With DFT (LDA), we obtain for Ba2Ca2SbBiS (space group I4mm) (remark: doubtful) a direction-averaged hole mass m$_h$ (harmonic mean) of 0.179 m0.
With DFT-r2SCAN, we obtain for neutral H at an interstitial site (H$_\text{i}$) in LaTa$_4$O$_{12}$ (space group Im-3m) (34-site supercell) a D(E) averaged from about 0.4 eV below to about 0.4 eV above E$_F$ of 0.369 states/eV per atom.
Calculations on RbLi2AcBiSb (space group C2/m) with DFT-PBEsol (remark: doubtful) yield a relative permittivity ε$_r$ (electronic contribution, averaged over directions) of 10.84 and an orientationally averaged refractive index in the long-wavelength limit of 3.292.
With DFT-PBEsol, we obtain for a (110)-oriented surface of Hf$_2$NiC (space group Cmcm) (thickness t = 13.1 Å) a surface energy γ of 2.75 J/m².
With DFT-r2SCAN, we obtain for Sr$_3$YPd$_8$ (space group Cm) a D(E) averaged from about 0.4 eV below to about 0.4 eV above E$_F$ of 0.469 states/eV per atom.
Calculations on a (100)-oriented surface of PdZrSb$_2$ (space group P4/nmm) (thickness t = 6.3 Å) with r2SCAN+SOC (remark: doubtful: it includes the strain energy of another functional's geometry) yield a surface energy γ of 0.98 J/m².
Calculations on Ni-site Pd (Pd$_\text{Ni}$) (site 1 of 4) in Ni$_9$In$_2$Sn (space group P4/mmm) (1 of 36 replaced) with DFT-r2SCAN (remark: doubtful: two programs disagree under PBEsol) yield a D(E) averaged from about 0.4 eV below to about 0.4 eV above E$_F$ of 0.711 states/eV per atom, a cell spin magnetic moment of 8.454 μ_B and a maximum local spin moment of 0.372 μ_B.
Calculations on S-site Cl (Cl$_\text{S}$) (site 2 of 2) in SeS (space group P2$_1$2$_1$2$_1$) (1 of 16 replaced) with rVV10 yield a lattice parameter along the a axis of 6.743 angstrom, a b lattice parameter of 7.531 angstrom, a unit-cell edge length c of 8.383 angstrom, a ⟨d$_{NN}$⟩ (dopant site, 2-fold coordination) of 2.757 angstrom and a relative variation of the volume per atom of 1.207 %.
Calculations on a neutral K vacancy (V$_\text{K}$) in CsKCdSn (space group Amm2) (32-site supercell) with DFT-r2SCAN yield a cell spin magnetic moment of 1 μ_B and a maximum local spin moment of 0.083 μ_B.
Calculations on AgAs2CuO2Th2 (space group No. 115) with DFT-r2SCAN yield a ρ of 9.688 g/cc, an average nearest-neighbor distance of 2.514 angstrom, an average distance from Cu to its 4 nearest neighbors of 2.618 angstrom and an average distance from Ag to its 4 nearest neighbors of 2.618 angstrom.
With TM, we obtain for BaLa8Ir4 (space group C2/m) a D(E) averaged from about 0.4 eV below to about 0.4 eV above E$_F$ of 0.931 states/eV per atom.
Calculations on Sc$_5$Cu$_4$Al (space group P4/mmm) with DFT-PBEsol yield an elastic tensor component C$_{33}$ of 132.2 GPa, an elastic tensor component C$_{44}$ of 60.36 GPa, a ν$_H$ of 0.288, a longitudinal sound speed in the polycrystalline material of 5.622 km s⁻¹, a polycrystalline transverse sound velocity of 3.069 km s⁻¹ and an elastic Debye temperature θ$_D$ of 396.2 K.
With DFT-r2SCAN, we obtain for In-site Cd (Cd$_\text{In}$) (site 1 of 3) in Sr$_5$In$_3$ (space group Fmmm) (1 of 12 replaced) a lattice parameter along the a axis of 12.46 angstrom, a b lattice parameter of 12.47 angstrom, a unit-cell edge length c of 16.40 angstrom, a ⟨d$_{NN}$⟩ (dopant site, 10-fold coordination) of 3.805 angstrom and a relative variation of the volume per atom of 0.129 %.
With HISS, we obtain for a (100)-oriented surface of NbMoN (space group P4/nmm) (thickness t = 7.7 Å) (remark: doubtful: it includes the strain energy of another functional's geometry) a surface energy γ of 3.63 J/m².
Calculations on a neutral Co vacancy (V$_\text{Co}$) in MgCoNi$_2$C (space group P4/mmm) (30-site supercell) with DFT-HSE06 yield a D(E) averaged from about 0.4 eV below to about 0.4 eV above E$_F$ of 0.276 states/eV per atom.
With AM05, we obtain for a neutral K vacancy (V$_\text{K}$) in RbKAgP (space group P2$_1$/m) (32-site supercell) (remark: doubtful: the moment doesn't fit the electron count, so bands are partly filled on this k-mesh) a theoretical maximum bandgap in the neighbourhood of the Fermi energy of 1.208 eV and a theoretical HOMO-LUMO energy gap ΔE$_{HL}$ of 0.000 eV.
With DFT-PBEsol, we obtain for a neutral Ga vacancy (V$_\text{Ga}$) (site 1 of 3) in Ba$_2$Pd$_3$Ga$_4$Sn (space group C222) (30-atom supercell, referenced to the pure elements) a defect formation enthalpy ΔH$_f$ of 1.47 eV.
With DFT-HSE06, we obtain for neutral antisite Ca on the Ba sublattice (Ca$_\text{Ba}$) in BaCa$_3$Pd (space group I4mm) (25-site supercell) a theoretical HOMO-LUMO energy gap ΔE$_{HL}$ of 0.000 eV.
With DFT-r2SCAN, we obtain for Pd substituting for Ag in La3Rh2Ag2Ge4 (space group Immm) (1 in 6) a substitutional energy of -1.23 eV.
Calculations on I substituting for Te (site 3 of 4) in WMo2VTe8 (space group Pmm2) (1 in 16) with r2SCAN+rVV10 yield a D(E) averaged from about 0.4 eV below to about 0.4 eV above E$_F$ of 0.159 states/eV per atom, a near-E$_F$ spin polarization of -31.66 %, a cell spin magnetic moment of 1 μ_B and a maximum local spin moment of 1.269 μ_B.
With r2SCAN+rVV10, we obtain for InB4P3Sb2 (space group Cm) a D(E) averaged from about 0.4 eV below to about 0.4 eV above E$_F$ of 0.076 states/eV per atom.
With DFT-PBEsol, we obtain for NpNi$_2$Ge$_2$ (space group I4/mmm) (remark: not the ground state) a volume of 15.6 Å³/atom.
With PET-OMat-S+D3(BJ) (machine-learned potential), we obtain for a neutral S vacancy (V$_\text{S}$) (site 4 of 4) in Hf$_2$PtS$_4$Se$_2$ (space group P3m1) (36-atom supercell, referenced to the pure elements) a defect formation enthalpy ΔH$_f$ of 4.21 eV.
Calculations on In-site Si (Si$_\text{In}$) in Mg$_2$AgInSe$_4$ (space group I-42m) (1 of 5 replaced) with TM (remark: doubtful: it includes the strain energy of another functional's geometry) yield a substitutional energy of 1.77 eV.
With r2SCAN+SOC, we obtain for GaBPSb (space group Cm) a D(E) averaged from about 0.4 eV below to about 0.4 eV above E$_F$ of 0.058 states/eV per atom.
With PET-MAD-S 1.6 (machine-learned potential), we obtain for Tl$_2$TcFCl$_5$ (space group I4mm) a volume of 25.2 Å³/atom.
Calculations on a (11-20)-oriented surface of InSnBr$_3$ (space group R3c) (thickness t = 15.9 Å) with DFT-PBEsol yield a VBM depth below vacuum of 5.58 eV.
Calculations on a (100)-oriented surface of Sr$_2$MnO$_3$Cl (space group P4/nmm) (thickness t = 7.7 Å) with DFT (LDA) yield a conduction band minimum below the vacuum level of 3.29 eV.
Calculations on a (110)-oriented surface of Y$_2$RhPd (space group Fm-3m) (thickness t = 7.3 Å) with mBEEF yield a theoretical energy gap of 0.00 eV.
Calculations on a neutral Pd vacancy in Ba2PdSe (space group R-3m) (28-atom cell) with DFT-r2SCAN (remark: doubtful: the moment doesn't fit the electron count, so bands are partly filled on this k-mesh) yield a theoretical maximum bandgap in the neighbourhood of the Fermi energy of 0.517 eV and a theoretical HOMO-LUMO energy gap ΔE$_{HL}$ of 0.000 eV.
Calculations on Sc$_3$Ti$_3$FeBi$_2$ (space group P-62m) with DFT (LDA) yield a D(E) averaged from about 0.4 eV below to about 0.4 eV above E$_F$ of 1.150 states/eV per atom, a maximum local spin moment of 0.003 μ_B and a near-E$_F$ spin polarization of 3.38 %.
With evGW0@r2SCAN, we obtain for a neutral O vacancy (V$_\text{O}$) (site 1 of 3) in Ag$_6$Mo$_2$O$_7$F$_3$Cl (space group P3m1) (38-site supercell) a theoretical maximum bandgap in the neighbourhood of the Fermi energy of 3.241 eV and a theoretical HOMO-LUMO energy gap ΔE$_{HL}$ of 3.241 eV.